DFT results

D019 WCo3, spins alternating (0001) planes
functional: PBEsol
magnetization M: 0.0 μB/atom